DFT results

Task: estimate the HSE06 result for the neutral tin self-interstitial (Sn_{i}) in ZnIn2SnO6 in R3 (40 atoms per supercell).
Answer: calculated widest gap near the Fermi level 1.334 eV and calculated gap between filled and empty levels 1.085 eV

Q: What does r2SCAN+rVV10 give for a lithium-for-hafnium substitution (Li_{Hf}) in c-hafnium(IV) nitride (1 of 12 replaced) (remark: doubtful)?
A: The substitution energy is 6.60 eV.

Task: estimate the BEEF-vdW result for a neutral tellurium-on-selenium antisite (Te_{Se}) (site 2 of 5) in a sheet of In5GaTeSe5 (vs. pure elements, 36 atoms/cell) (remark: doubtful: it includes the strain energy of another functional's geometry).
Answer: formation energy 0.40 eV

Q: What does PBEsol give for the (110) surface of Ta4GaB in P4/mcc (8.5 Å film) (remark: doubtful)?
A: The density of states within about 0.2 eV of the Fermi level is 0.718 states/eV per atom.

Task: estimate the PBEsol result for Hf4ZnGa in P4/mcc.
Answer: density of states within about 0.4 eV of the Fermi level 0.994 states/eV per atom

Task: estimate the MACE-MPA-0 (machine-learned potential) result for NiB (nickel monoboride) in I4_1/amd.
Answer: formation energy -0.24 eV per atom
In the lab, NiB (orthorhombic, Cmcm) shows a formation enthalpy of -46.4 kJ/mol (298 K).

Task: estimate the PBEsol result for a bromine-for-tellurium substitution (Br_{Te}) in MgHgSeTe in Pmm2 (1 of 8 replaced).
Answer: calculated widest gap near the Fermi level 0.323 eV and calculated gap between filled and empty levels 0.000 eV

Task: estimate the SOGGA result for a (10-11)-oriented surface of Mo2O3 (molybdenum(III) oxide) in R-3c (film thickness 9.7 Å).
Answer: density of states within about 0.2 eV of the Fermi level 0.361 states/eV per atom

Q: What does r²SCAN give for LaRhGe(110) surface in I4_1md (film thickness 12.2 Å)?
A: The surface energy is 1.12 J/m².

Q: What does r2SCAN+rVV10 give for Ni substituting for Co in PtCoO2 in R-3m (1 in 7)?
A: The substitution energy is 0.68 eV.

Task: estimate the PBEsol result for BaLaSi2 in Cmcm.
Answer: volume 27.8 Å³ per atom

Task: estimate the r²SCAN result for RhAsP(010) surface in P2_1/c (film thickness 11.8 Å).
Answer: electron affinity 5.00 eV